1. aqueous conversion of [Hf(C6H5O3)(OH)3(H2O)] (distorted octahedral, singlet, ligand bound by 1 carbonyl O and 1 phenolic O) to [Hf(C6H5O3)(OH)3] (trigonal bipyramidal, singlet, ligand bound by 1 carbonyl O and 1 phenolic O), balanced by liquid water; ligand, in any protonation state: maltolate: LC-ωPBE-D3(BJ)/SMD//B3LYP-D4 with no outer waters (remark: not checked against measurements) standard Gibbs energy change at 25 °C 12.9 kJ/mol
2. bixbyite Y₂O₃, aluminum incorporated on the yttrium sublattice neighboring nitrogen incorporated on the oxygen sublattice, charge 0, spin 1/2, on the Y site with 6 O at a mean 2.28 Å, about C1 symmetry, nucleus: Al with 3 O at 1.84 to 1.88 Å and 1 N at 1.95 Å, part of the defect, 1.95 Å from the atom with the most spin: PBEsol on HSE06 geometries quadrupole coupling eQVzz/h of ²⁷Al -5.40 MHz, net spin on the atom (in its Voronoi cell) -0.005 electrons
3. ordered Hf₀.₅Zr₀.₅O₂ (Pc), aluminum incorporated on the zirconium sublattice neighboring nitrogen incorporated on the oxygen sublattice, polar orthorhombic phase, Hf and Zr in alternate (001) planes, charge +1, spin 1/2, on the O site with 1 Hf and 2 Zr at a mean 2.11 Å, about C1 symmetry, nucleus: Zr with 7 O at 2.09 to 2.31 Å, 3.13 Å from the atom with the most spin: DD-PBE0 on HSE06 geometries (remark: the isotropic part lacks core polarization) axial ⁹¹Zr hyperfine coupling b (A∥ = a + 2b) -2.44 MHz
4. P42/nmc tetragonal ZrO₂, Nd on 6.25% of cation sites, compensating O vacancies on 1.56% of O sites, clamped to the polar phase's (111) plane at +2% biaxial strain, in its own lowest orientation, one quasi-random Zr30Nd2O63 cell: DFT-r2SCAN (remark: not checked against measurements; the tetragonal cell is distorted, and is tetragonal only on average) shortest edge of the pseudocubic cell 5.155 Å, middle edge of the pseudocubic cell 5.157 Å, longest edge of the pseudocubic cell 5.293 Å
5. amorphous In-Ga-Zn oxide (In:Ga:Zn = 2:1:1), Zn atom (bonded to 5 O at 1.99 to 2.15 Å), defect-free, quenched sample 8: HSE06 on r2SCAN geometries (remark: such values missed their lab check; a learned potential made the glass) quadrupole coupling C_Q of ⁶⁷Zn 19.5 MHz
6. amorphous In-Ga mixed oxide with a molar In-to-Ga ratio of 2:1, O atom (bonded to 3 In; 3.65 Å from the defect) at an O vacancy (charge 0; the missing O was bonded to 2 In and 1 Ga; nearest metals In at 1.7 Å, Ga at 1.9 Å, In at 2.4 Å, In at 3.4 Å and In at 3.4 Å): LAK on r2SCAN geometries (remark: such values missed their lab check; a learned potential made the glass; it may ionize in a larger cell) quadrupole coupling C_Q of ¹⁷O 4.94 MHz
7. ordered Mg₀.₅Zn₀.₅O (Pmc2₁), palladium incorporated on the magnesium sublattice, an ordered alloy: DFT-r2SCAN distance from the Pd atom to its nearest neighbour, O (charge +2) 2.02 Å, displacement of the Pd atom from the lattice site (charge +2) 0.33 Å, distance from the Pd atom to its nearest neighbour, O (charge +1) 2.06 Å, displacement of the Pd atom from the lattice site (charge +1) 0.03 Å, distance from the Pd atom to its nearest neighbour, O (charge 0) 2.15 Å, displacement of the Pd atom from the lattice site (charge 0) 0.20 Å
8. β-Si₃N₄(0001) functionalized with 6.0 NH₂ and 6.0 NH per square nanometer, reaction Si-N-H* + Ti(NMe2)4 → Si-N-Ti(NMe2)3* + HNMe2 (next cycle's ligand exchange; following N-H* + SiCl4 → N-SiCl3* + HCl and then N-SiCl3* + NH3 → N-SiCl2(NH2)* + HCl and then N-SiCl2(NH2)* + NH3 → N-SiCl(NH2)2* + HCl and then N-SiCl(NH2)2* + NH3 → N-Si(NH2)3* + HCl; the grafted Si is bonded to one NH of the surface), 1.50 nm² cell: r2SCAN+rVV10 (remark: charges from the smooth valence density) Bader charge of the reacting H atom at the transition state 0.48 e, Bader charge of the reacting Ti atom at the transition state 2.07 e
9. free-standing hexagonal BN monolayer with one B atom replaced by Hf: DFT-HSE06 (remark: the conduction band edge is a weakly bound state; such values missed their lab check) transition level below conduction band (+1/0) 3.75 eV
10. N in a subsurface interstitial site below the Al-terminated (110) face of TiAl in the γ phase, indices of the four-atom cell, the most weakly bound atom of an adsorbed layer of 4.4 N atoms/nm² (3 per cell), with the others left on the surface, most stable site up to 2.15 Å deep: rev-vdW-DF2 vibrational frequency of N in the fixed host (lowest of three modes) 398 cm⁻¹, vibrational frequency of N in the fixed host (middle of three modes) 520 cm⁻¹, vibrational frequency of N in the fixed host (highest of three modes) 606 cm⁻¹
11. amorphous In-Ga-Zn oxide (In:Ga:Zn = 5:1:6), In atom (bonded to 6 O; 3.96 Å from the defect) at interstitial H (charge +1; as a hydroxyl; nearest metals In at 2.6 Å, In at 2.7 Å, In at 2.7 Å, Zn at 2.9 Å and Ga at 2.9 Å): LAK on r2SCAN geometries (remark: such values missed their lab check, which had only other elements; a learned potential made the glass; includes a lasting rearrangement of the glass) quadrupole coupling C_Q of ¹¹⁵In -117 MHz
12. C on O's site with added H near the interface of amorphous Al2O3 on β-Ga2O3(-201), 0.8 Å into the β-Ga2O3 from interface 1: HISS (remark: one site in one model; a metastable level in HSE06; the passivant doesn't stay bonded at the defect; includes a wider rearrangement of the stack; an unsure charge correction; the same calculation in HSE06 missed its lab check) transition level above valence band of β-Ga2O3 (+5/+4) 4.35 eV
13. initially bare Mo(110), then modified (added S: 1.2 per nm²), recoil ejection of S from the surface, kick along the outward normal to the S atom, which has 4 S-Mo bonds to the surface and is outermost, 0.84 nm² cell at 0 K: r2SCAN molecular dynamics (remark: this method missed its lab check on differences between elements' cohesive energies) threshold recoil energy 6.58 eV, ratio of the threshold recoil energy to the frozen-atom removal energy 1.04
14. amorphous In-Zn mixed oxide with a molar In-to-Zn ratio of 1:2, Zn atom (neighbours O at 1.98, 2.01 and 2.02 Å; H at 1.63 Å; nearest metal Zn at 2.68 Å; 1.63 Å from the defect) at an O vacancy holding one H (charge +1; as H on metal; the missing O was bonded to 3 Zn; nearest metals Zn at 1.7 Å, Zn at 1.8 Å, Zn at 2.7 Å, Zn at 2.9 Å and Zn at 3.2 Å): LAK ΔSCF on r2SCAN geometries (remark: not checked against measurements; a learned potential made the glass; without the cell's charged background, about 0.2 eV higher per unit of positive charge) core-level Zn 2p binding-energy shift (relative to its element's mean in the defect-free film) 0.67 eV
15. clean NiAl(110), W atom (bonded to 6 Cl, and to 2 Ni and 2 Al of the surface) of intact adsorbed WCl6, coverage 1.08 per nm²: r2SCAN on r2SCAN+rVV10 geometries (remark: partly dissociated, with a bond stretched by over 18%; may be in another magnetic state; at best metastable, as a reacted form is lower) Bader charge of W (ground state) 1.65 e, Bader charge of W (with the core hole, counting its charge) 1.26 e, local spin moment of W (ground state) 0.00 μB, local spin moment of W (with the core hole) 1.56 μB, adsorbate's gain of Bader electrons with the core hole (which overstates the charge transfer) 1.25
16. amorphous Ga-Zn mixed oxide with a molar Ga-to-Zn ratio of 1:2, O atom (neighbours Ga at 1.81 Å (which has 4 O), Zn at 1.94 Å (4 O), Zn at 2.02 Å (4 O), Zn at 2.21 Å (4 O)), defect-free, quenched sample 4: LAK ΔSCF on r2SCAN geometries (remark: not checked against measurements; a learned potential made the glass) core-level O 1s binding-energy shift (relative to its element's mean in the defect-free film) 0.11 eV
17. Al₃Ni₂ (P3̄m1), vacancy-mediated yttrium diffusion, on Al's site, paired with a vacancy of Al, rich limits set by the pure elements or spontaneous vacancies, ignoring other compounds: RPBE on r2SCAN geometries (remark: the same calculation in r2SCAN missed its lab check; diffusion in real samples may be far faster) activation energy of diffusion with equilibrium vacancies (Ni-rich) 2.22 eV, activation energy of diffusion with equilibrium vacancies (Al-rich) 3.22 eV
18. 4H-SiC (P63mc), Al on Si's site next to Sc on Si's site, 4H polytype, charge -1, spin 1/2, on the hexagonal site of Si and the quasi-cubic site of Si, about Cs symmetry, nucleus: C with 4 Si at 1.87 to 1.91 Å, 2.81 Å from the atom with the most spin, mean of 2 alike: PBEsol on HSE06 geometries isotropic ¹³C hyperfine coupling a 11.4 MHz, axial ¹³C hyperfine coupling b (A∥ = a + 2b) 6.27 MHz, net spin on the atom (in its Voronoi cell) 0.058 electrons
19. H₃PO₄-promoted hydrolytic Si-H bond rupture in the Si(GeH₃)₃-H cluster of SiGe in water, 3 further explicit waters, etchant at 1 mol/L, direct path with no adduct: ωB97M-V/SMD//B3LYP-D4 (remark: this method missed its lab check; the change with temperature is unreliable) Gibbs energy barrier at 80 °C (largest rise from the reactants or any minimum reached first) 159.1 kJ/mol, log10 of the Eyring rate per bond in s⁻¹ (80 °C, 1 mol/L of etchant) -10.7, Gibbs energy barrier at 160 °C (largest rise from the reactants or any minimum reached first) 175.8 kJ/mol, log10 of the Eyring rate per bond in s⁻¹ (160 °C, 1 mol/L of etchant) -8.2
20. amorphous In-Ga-Zn oxide (In:Ga:Zn = 3:1:1), O atom (bonded to 1 In, 1 Ga and 1 Zn at 1.85 to 2.21 Å), defect-free, quenched sample 7: DFT-r2SCAN (remark: such values missed their lab check; a learned potential made the glass) quadrupole coupling C_Q of ¹⁷O 5.61 MHz, field-gradient asymmetry η 0.36
21. anatase (TiO₂), cobalt incorporated on the titanium sublattice, net spin 4 μB at charge -1 and 3 μB at charge -2: DD-r2SCAN transition level above valence band (-1/-2) 2.52 eV, transition level below conduction band (-1/-2) 1.45 eV
22. AlH₃(N(CH₃)₃) on IrAl(110) (Al/Ir termination) pre-covered by 2.9 CH₂CHCH₂ per nm², 1.02 nm² cell: RPBE//rev-vdW-DF2 (remark: the same calculation in rev-vdW-DF2 missed its lab check on clean surfaces; a bond is so stretched that an adsorbate may be little more than its pieces) adsorption energy (negative if bound) -1.51 eV
23. reaction Al(CH3CH(CH2)CH3)(CH3)* → Al(CH3CH(CH2)CH3)* + CH3* on Al-terminated D023-ZrAl3(110): harmonic transition-state theory on rev-vdW-DF2 (remark: this method missed its lab check on barriers; no saddle, as the path falls straight to the products) log10 of the forward rate constant in s⁻¹ (200 °C) 12.6, log10 of the forward rate constant in s⁻¹ (300 °C) 12.5, log10 of the forward rate constant in s⁻¹ (400 °C) 12.5, log10 of the backward rate constant in s⁻¹ (300 °C, per site at unit coverages) 11.1
24. monoclinic ZrO2 (P21/c), Si on Zr's site next to a vacancy of O, charge +1, spin 1/2, on the O site with 3 Zr at a mean 2.09 Å, about C1 symmetry, nucleus: O with 4 Zr at 2.16 to 2.35 Å, 5.96 Å from the atom with the most spin: PBEsol on HSE06 geometries (remark: this charge is never the stable one) isotropic ¹⁷O hyperfine coupling a -19.4 MHz, axial ¹⁷O hyperfine coupling b (A∥ = a + 2b) -1.23 MHz, quadrupole coupling eQVzz/h of ¹⁷O -1.21 MHz, net spin on the atom (in its Voronoi cell) 0.014 electrons
25. α-MoO₃(010) (initially bare) at a coverage of 10.8 HF/nm², removal of one surface atom as H2O(g), 1.29 nm² cell: rev-vdW-DF2//r2SCAN+rVV10 (remark: not checked against measurements; a rebuilt layer, which a real surface needn't reach; an upper bound; the slab may be too thin) removal energy (at the easiest site found, with any ligands taken from the surface) 0.87 eV
26. amorphous In-Ga-Zn oxide (In:Ga:Zn = 1:1:4), metal atom (of those within 4 Å) whose 1s level changes most at interstitial H (charge +1): DFT-r2SCAN (remark: such values missed their lab check; a learned potential made the glass; some sites include a lasting rearrangement of the glass) size of the quadrupole coupling C_Q of ⁶⁷Zn (mean over 14 sites where that is Zn) 24.4 MHz, size of the quadrupole coupling C_Q of ⁶⁷Zn (lowest of 14 sites where that is Zn) 7.1 MHz, size of the quadrupole coupling C_Q of ⁶⁷Zn (highest of 14 sites where that is Zn) 56.7 MHz, scatter (1σ) of the size of the quadrupole coupling C_Q of ⁶⁷Zn (over 14 sites where that is Zn) 14.1 MHz, size of the quadrupole coupling C_Q of ⁷¹Ga (mean over 4 sites where that is Ga) 14.7 MHz, size of the quadrupole coupling C_Q of ⁷¹Ga (lowest of 4 sites where that is Ga) 7.6 MHz
27. AlN, boron incorporated on the aluminum sublattice neighboring germanium incorporated on the aluminum sublattice, charge -1, atom: Ge with 3 N at 2.00 to 2.05 Å, part of the defect: PBEsol ΔSCF on r2SCAN geometries (remark: such values missed their lab check) core-level Ge 2p binding-energy shift (relative to Ge on Al's site at charge +1) -2.47 eV
28. ordered Sc₀.₁₂₅Al₀.₈₇₅N (Cm), strontium incorporated on the aluminum sublattice, an ordered alloy, on the 2a site with 4 N neighbours at a mean 1.91 Å: DFT-HSE06 (remark: not checked against measurements) emission width at 300 K (electron capture at charge 0) 0.58 eV
29. CHF3 adsorbed on Si(111), with one CH3 on each top Si atom, coverage 0.87 per nm², intact: r2SCAN+rVV10 net Bader charge on the adsorbate -0.02 e, vacuum level shift on adsorption 0.14 eV
30. shorted capacitor of monoclinic (P21/c) Hf0.5Zr0.5O2 (001) between RuAl(110) electrodes, 8 cation planes thick, ordered alloy, clamped to the polar phase's lattice, twofold axis a along the polar phase's long axis, CsCl-type RuAl strained to fit the film, abrupt single-domain model: r2SCAN+rVV10 (remark: the same calculation in HSE06 missed its lab check) electron barrier (mean of both interfaces) 1.28 eV, hole barrier (mean of both interfaces) 3.08 eV
31. luzonite-type Ga₀.₇₅Al₀.₂₅As, palladium incorporated on the aluminum sublattice, an ordered alloy: G0W0 from r2SCAN + r2SCAN relaxation energies (remark: less sure for a partly filled d or f shell; a charge may not be stable; a doubtful quasiparticle; not converged with the cell's size; not checked against measurements) transition level above valence band (+2/+1) 0.14 eV
32. m-HfO₂, aluminum incorporated on the hafnium sublattice neighboring interstitial copper, charge -1, spin 1/2, about C1 symmetry: r2SCAN on HSE06 geometries (remark: this charge is never the stable one) net spin on all the Al atoms 0.00 electrons, net spin on all the Cu atoms 0.26 electrons, net spin on all the Hf atoms 0.37 electrons, net spin on all the O atoms 0.37 electrons